Simulation summary

crystal  space group  system  functional  remark  result  lab value
Y₂BeO₄  Pnma  -  Boltzmann equation in r2SCAN  -  Wigner coherence term as a fraction of the total lattice thermal conductivity at 300 K (r2SCAN, Boltzmann transport) 12.06 %; κph anisotropy (most conductive over least conductive direction) at T = 300 K in r2SCAN 1.72; lattice thermal conductivity along the least conductive direction at 300 K (r2SCAN) 3.36 W/m·K; mean fractional phonon linewidth ⟨Γ/ω⟩ at T = 300 K from r²SCAN 4.0 %; Tr(κL)/3 at 300 K from DFT (r2SCAN) and the Boltzmann transport equation 4.33 W/m·K  -
λ-lanthanum borate  -  -  DFT (r2SCAN)  -  mass per unit volume 5.30 g/cm³; energy relative to competing phases -74 meV atom⁻¹; crystal binding energy relative to isolated atoms 7.05 eV/atom  LaBO3 (high-temperature monoclinic, P21/m): density 5.12 g/cm³ (X-ray density)
Ti₃Pd₄  I4/mmm  (110) face  DFT (r2SCAN)  -  specific surface energy 1.61 J m⁻²  -
NaMg₄Sn₂  P4₂/mnm  (301) face  DFT (r2SCAN)  -  vacuum work function 3.74 eV  -
Ba2Ta2O7  Cmcm  -  r2SCANh  without LO-TO splitting  highest phonon wavenumber at q = 0 (without LO–TO splitting) 881 cm^-1  -
Zn5SeS4  I-4  -  HSE06+D3  -  computed Eg^dir 3.25 eV; computed electronic band gap Eg with SOC included 3.19 eV; mass per unit volume 4.48 g/cm³; energy relative to competing phases 4 meV atom⁻¹  -
Na₃GaS₃  P2₁/c  -  DFT (r2SCAN)  without LO-TO splitting  highest phonon wavenumber at q = 0 (without LO–TO splitting) 393 cm^-1  -
AgZn₂AlS₄  I4̄2m  -  r2SCAN+rVV10  -  lattice thermal conductivity along the a axis at 300 K from the Boltzmann transport equation with r2SCAN 4.76 W/m·K; lattice thermal conductivity along the b axis at 300 K (BTE, r2SCAN) 4.76 W/m·K; κL,c(300 K) from DFT (r2SCAN) + phonon BTE 3.45 W/m·K; phonon mean free path at 50% cumulative lattice thermal conductivity at 300 K (BTE, r2SCAN) 96.7 nm; isotope-pure κph at T = 300 K, averaged over directions (BTE, r2SCAN) 4.40 W/m·K; Γ_4ph/Γ_total of heat-carrying phonons at 300 K (r2SCAN, BTE) 21.2 %  -